rhombohedral Pb₅Se₄Te in R3̄m, No. 166 was studied in mTASK, where its theoretical band gap equals 1.5 eV. B4PAsSb2 in Pmm2 (at 2 GPa) was studied in B3PW91, where its theoretical band gap equals 1.4 eV. hexagonal Ti₃Co₂Ni₃ in P6̄2m, No. 189 was studied in r2SCAN, where its theoretical band gap equals 0.0 eV. chalcopyrite AgGaS2 in I-42d (-1.5% biaxial strain in the (001) plane) was studied in HSE06, where its theoretical band gap equals 2.3 eV. As measured, unstrained AgGaS2 (chalcopyrite, I-42d) has a band gap of 2.7 eV (298 K).